Simulation summary

GeS2 [Pna21] by DFT (PBEsol) → static k value 9.6
trigonal P2Se3 [#164] by r²SCAN+D3(BJ) → volume per atom 20.9 A^3/atom
tetragonal Zn2GeSiN4 [#121] by DFT (r2SCAN) → hole effective mass (harmonic mean over directions) 1.265 m_0
trigonal Ge3S2Se4 [#156] by rVV10 → D(E) averaged from about 0.2 eV below to about 0.2 eV above EF 0.286 states/eV per atom, Voigt–Reuss–Hill shear modulus 16.71 GPa, Young's modulus (Voigt–Reuss–Hill average) 43.80 GPa, elastic tensor component C11 104.6 GPa, elastic tensor component C12 42.62 GPa, elastic tensor component C13 20.15 GPa
NaInGeO4 [I-4] by RPA@r²SCAN → formation energy -1.81 eV/atom
tetragonal Mn2GaBi3 [#115] by hybrid DFT (HSE06) → formation energy 0.07 eV/atom
In5GaSb6 [P-4m2] by DFT (r2SCAN) → formation energy -0.22 eV/atom
rhombohedral S [#148], pressurized to 1 GPa by HSE06+D3 → frequency of the lowest Γ-point optical mode (negative values denote imaginary frequencies) 85.33 cm^-1
tetragonal Sn4ZnTe5 [#79] by DFT (PBEsol) → elastic tensor component C33 100.2 GPa, elastic tensor component C44 12.96 GPa, VRH Poisson's ratio 0.298, polycrystalline longitudinal sound velocity 3.282 km/s, aggregate shear-wave velocity VS 1.761 km/s, θD from elastic constants 189.5 K
tetragonal Ba2SrCaCu [#123] by optB86b-vdW (remark: doubtful: it includes the strain energy of another functional's geometry) → formation energy 0.01 eV/atom
trigonal Hf3S2Se3Te [#156], (0001) in-plane biaxial strain of -2.4% by DFT (LDA) → volume per atom 22.2 A^3/atom
KNaCdTe2 [I-4m2] by DFT (PBEsol) (remark: without LO-TO splitting) → ω_max(Γ) 210 cm^-1
trigonal LaScNi2Sn2 [#164], pressurized to 3 GPa by PET-OMAD-S (machine-learned potential) → frequency of the lowest Γ-point optical mode (negative values denote imaginary frequencies) 75.96 cm^-1
tetragonal Y3CoZn2 [#123] by DFT (LDA) → magnetic moment 0.00 μ_B/atom
cubic perovskite RbZnF3 by DFT (PBEsol) (remark: without LO-TO splitting) → ω_max(Γ) 368 cm^-1
Sn2PtS3Te3 [P3m1] by rVV10 → D(E) averaged from about 0.2 eV below to about 0.2 eV above EF 0.419 states/eV per atom, Voigt–Reuss–Hill shear modulus 13.11 GPa, Young's modulus (Voigt–Reuss–Hill average) 35.09 GPa, elastic tensor component C11 76.50 GPa, elastic tensor component C12 33.02 GPa, elastic tensor component C13 28.81 GPa
trigonal NiAl [#156] by hybrid DFT (HSE06) → calculated VBM–CBM gap 0.00 eV; vs lab value: NiAl (CsCl structure, Pm-3m): band gap 0 eV (metallic, no gap)
cubic Zr3AuN [#221] by DFT (r2SCAN) → volume per atom 17.6 A^3/atom
hexagonal ZrZnCu [#187] by r²SCAN+rVV10 → ρ0λ along c 5.448 10⁻¹⁶ Ω m²
CaPbC4N4S4 [C2] by DSH → calculated smallest direct gap 4.901 eV
rhombohedral ordered CdS0.4Se0.6 [#160], (0001) in-plane biaxial strain of -0.5% by DFT (r2SCAN) (remark: without LO-TO splitting) → ω_max(Γ) 290 cm^-1
ZrNiAuAl [P-3m1] by DFT (PBEsol) → formation energy -0.64 eV/atom
B2 CsI, pressurized to 2 GPa by DFT (r2SCAN) → cell length a 4.433 Å, calculated density 4.953 g/cm^3, mean nearest-neighbour distance 3.839 Å, shortest Cs–X distance (X in the first shell) 3.839 Å, maximum first-shell Cs–neighbour separation r_max 3.839 Å, volumetric change -11.31 %; vs lab value: CsI (CsCl type, Pm-3m) at ambient pressure: a = 4.56 Å; CsI (Pm-3m) at ambient pressure: density 4.51 g/cm³ (298 K, unactivated)
tetragonal Ti2ZnGa [#139] by LAK → volume per atom 16.0 A^3/atom